Calculated properties

Crystal; Case; Method; Remark; +3/+2 trap level above the Al0.25Ga0.75N valence band edge [eV]; +2/+1 trap level above the Al0.25Ga0.75N valence band edge [eV]
V_N carrying 2 extra H atoms near the Si3N4 interface with the polar faces of Al0.25Ga0.75N; Al0.25Ga0.75N side of interface 1 with Si3N4 (Al0.25Ga0.75N(0001), metal polarity), distance 1.4 Å; HISS; "one site in one model; a metastable level in HSE06; the passivant doesn't stay bonded at the defect; its depth differs with its charge; the same calculation in HSE06 missed its lab check"; 2.86; 2.28